Formula	Symmetry	System	Theory	Remark	Result	measured
In$_{4}$GaP$_{2}$As$_{3}$	Imm2, #44	-	r2SCAN50	-	theoretical smallest direct gap 2.908 eV	-
HgAg$_{2}$GeSe$_{2}$Te$_{2}$	Fmm2, #42	[100] axis strained uniaxially by +3%	r2SCAN meta-GGA	-	volume 30 Å³ per atom	-
AuPt$_{5}$	P4/mmm, #123	-	HSE06 hybrid DFT	-	theoretical band gap 0.0 eV	-
SrNiRuGe2	I-4m2	-	GGA-PBEsol	-	elastic constant C33 100.4 GPa; elastic constant C44 67.31 GPa; Poisson's ratio (Hill average) 0.236; longitudinal speed of sound in a polycrystal 4.787 km/s; transverse speed of sound in a polycrystal 2.813 km/s; elastic Debye temperature 354.4 K	-
LiZnAs	P63/mmc	-	PET-OMAD-S (machine-learned potential)	-	shear modulus (Hill average) 44.35 GPa; Young's modulus (Hill average) 104.5 GPa; elastic constant C11 169.4 GPa; elastic constant C12 80.96 GPa; elastic constant C13 -8.34 GPa; elastic constant C33 85.65 GPa	-
MgTiAg4	Cmmm	-	PBEsol+DMFT	-	theoretical band gap 0.0 eV	-
SbAsTeSe$_{2}$	Cm, #8	-	DFT-LDA	-	highest zone-centre vibration of the computed cell 220.4 cm⁻¹	-
VRhGa	I4mm	-	MACE-MPA-0 (machine-learned potential)	-	lowest optical phonon at the zone centre (negative if imaginary) 128.8 cm⁻¹	-
SrAgSn3	I4mm	-	MACE-MPA-0 (machine-learned potential)	-	formation energy -0.3 eV per atom	-
AuCaSrAs	F$\bar{4}$3m, #216	-	DFT-LDA	-	shear modulus (Hill average) 31.34 GPa; Young's modulus (Hill average) 79.82 GPa; elastic constant C11 119.2 GPa; elastic constant C12 28.39 GPa; elastic constant C44 24.37 GPa	-
ScLaLi$_{2}$Te$_{4}$	P2/m, #10	-	HSE06 hybrid DFT	-	theoretical band gap 1.5 eV	-
Zr$_{4}$Lu	I4/m, #87	-	TM	-	density of states within about 0.2 eV of the Fermi level 1.501 states/eV per atom	-
TiAl$_{3}$ (titanium trialuminide)	Pmmm, #47	-	GGA-PBEsol	-	theoretical band gap 0.0 eV	TiAl3 (phase not stated): band gap 0 eV (metallic, no gap)
Sc$_{2}$AsTe	R$\bar{3}$m, #166	-	HSE06 hybrid DFT	without LO-TO splitting	highest zone-center phonon frequency 258 cm⁻¹	-
PdPbF6	R-3	-2% biaxial strain in the (0001) plane	r2SCAN meta-GGA	-	density 5.886 g/cm³; mean distance to the nearest neighbour 1.985 Å; shortest distance from Pb to its first shell of neighbours 2.459 Å; longest distance from Pb to its first shell of neighbours 2.459 Å	-
α-zirconium monosilicide	Pnma, #62	-	OFR2	-	formation energy -0.9 eV per atom	formation enthalpy -37 kcal/mol (FeB type, 298 K)
ScRbTe$_{2}$	P6$_{3}$/mmc, #194	-	r2SCAN+D3(BJ)	-	volume 33 Å³ per atom	-
Cu$_{6}$Si$_{2}$N	Fm$\bar{3}$m, #225	-	HSE06 hybrid DFT	-	theoretical band gap 0.0 eV	-
Zn$_{2}$Mg$_{2}$S$_{3}$Te	Amm2, #38	-	r2SCAN meta-GGA	without LO-TO splitting	highest zone-center phonon frequency 386 cm⁻¹	-
AlTaO$_{4}$ (aluminum tantalate)	F$\bar{4}$3m, #216	using the GaTaO$_{4}$ cell parameters	r2SCAN meta-GGA	-	lowest optical phonon at the zone centre (negative if imaginary) 139.2 cm⁻¹; mean electronic relative permittivity 2.138; long-wavelength refractive index (mean over directions) 1.462; birefringence (extraordinary less ordinary index) 0.000	-
YClIBr	C2	-	DFT-LDA	-	formation energy -2.2 eV per atom	-
Ga2SSeTe	Cm	-	HSE06 hybrid DFT	-	theoretical smallest direct gap 1.627 eV	-
Al$_{5}$In	P4/mmm, #123	-	GGA-PBEsol	-	resistivity at 300 K 4 μΩ cm	-
NiPt$_{2}$CoFe$_{2}$	P4mm, #99	-	r2SCAN meta-GGA	-	lowest optical phonon at the zone centre (negative if imaginary) 63.44 cm⁻¹	-
TiTe (titanium monotelluride)	Pnma, #62	using the ZrTe cell parameters	HSE06 hybrid DFT	-	theoretical band gap 0.0 eV	-
BaSrCa4P4	C2/m	-	PET-OMat-S+D3(BJ) (machine-learned potential)	-	shear modulus (Hill average) 23.99 GPa; Young's modulus (Hill average) 60.40 GPa; highest zone-centre vibration of the computed cell 273.5 cm⁻¹; energy of mixing from BaCa2P2 and SrCa2P2 in the P-3m1 structure 7.251 meV/atom; Poisson's ratio (Hill average) 0.259; longitudinal speed of sound in a polycrystal 5.017 km/s	-
HgSn$_{2}$Pb$_{2}$Se$_{5}$	Cm, #8	using the Pb$_{2}$Sn$_{2}$HgS$_{5}$ cell parameters	PET-MAD-S 1.6 (machine-learned potential)	-	lowest optical phonon at the zone centre (negative if imaginary) 27.58 cm⁻¹	-
BaMgPH	P63mc	-3% biaxial strain in the (0001) plane, other dimensions held	r2SCAN meta-GGA	-	mean distance to the nearest neighbour 2.233 Å; shortest distance from H to its first shell of neighbours 1.881 Å; longest distance from H to its first shell of neighbours 1.881 Å	-
Al3GaTe2SeS	Cm	-	optB86b-vdW	-	mean electron effective mass 0.32 electron masses	-
InAlB2N4	Pm	-	PET-MAD-S 1.6 (machine-learned potential)	-	lowest optical phonon at the zone centre (negative if imaginary) 147.6 cm⁻¹	-
ZnCdMg$_{2}$S$_{4}$	Cm, #8	-	HSE06 hybrid DFT	-	theoretical smallest direct gap 3.402 eV; hole mass (harmonic mean over directions) 0.599 m_e; shear modulus (Hill average) 22.22 GPa; Young's modulus (Hill average) 59.57 GPa; Poisson's ratio (Hill average) 0.340; longitudinal speed of sound in a polycrystal 5.318 km/s	-
NiRu$_{2}$Ti	P4/mmm, #123	-	MACE-MPA-0 (machine-learned potential)	without LO-TO splitting	highest zone-center phonon frequency 205 cm⁻¹	-